Simulation summary

Crystal & Symmetry & System & expt. & Theory & Remark & Result \\
\hline
RbAlP & C2/m, #12 & on the lattice of RbInP & - & MN12-SX & - & calculated lowest direct bandgap 1.739 eV \\
wadsleyite (magnesium orthosilicate) & Imma, #74 & at 10 GPa & Mg2SiO4 (forsterite, Pnma) at ambient pressure: band gap 8.8 eV (298 K, approximate value) & DFT-HSE06 & - & calculated lowest direct bandgap 7.019 eV; optical transition energy (median) 15.21 eV \\
SrZnAsH & R-3m & on the lattice of CaZnAsH & - & DFT-HSE06 & - & calculated lowest direct bandgap 2.331 eV \\
Ag$_{2}$Al$_{2}$S$_{3}$Te & C2, #5 & +0.8% uniaxial strain along [001] & - & evGW0@r2SCAN & - & calculated lowest direct bandgap 2.922 eV \\
B$_{2}$Al$_{2}$NP$_{3}$ & P3m1, #156 & +1% uniaxial strain along [11-20], other dimensions held & - & DFT-HSE06 & - & calculated lowest direct bandgap 0.466 eV \\
TiPt2S2Se4 & Cm & on the lattice of ZrPt2S2Se4 & - & TASK & - & calculated lowest direct bandgap 1.046 eV \\
HfSi$_{6}$C$_{7}$ & Imm2, #44 & - & - & evGW0@r2SCAN & - & calculated lowest direct bandgap 1.575 eV \\
PbSnS$_{2}$ & Amm2, #38 & +0.5% biaxial strain in the (001) plane & - & RS-DDH & - & calculated lowest direct bandgap 1.112 eV \\
Al$_{3}$B$_{3}$N$_{3}$SbP$_{2}$ & P31m, #157 & +1.5% biaxial strain in the (0001) plane & - & TASK & - & calculated lowest direct bandgap 1.333 eV \\
GaBNAs & Cmm2, #35 & - & - & DFT (LDA) & doubtful: the gap is so narrow that the bands may be crossed or inverted & calculated lowest direct bandgap 0.358 eV \\
Nb$_{3}$VO$_{10}$ & Pm, #6 & - & - & DFT-r2SCAN & - & calculated lowest direct bandgap 2.272 eV \\
SrB$_{2}$S$_{4}$ & R-3, #148 & +3% biaxial strain in the (0001) plane, other dimensions held & - & DSH & - & calculated lowest direct bandgap 4.984 eV \\